{"formula": "Ca2O8Ti3", "sg": "C2/m, no. 12", "xc": "HISS", "calculated VBM–CBM gap [eV]": 5.24}
{"formula": "CHf2N4Ti3", "sg": "I4mm, no. 107", "xc": "HSEsol", "calculated VBM–CBM gap [eV]": 0.00}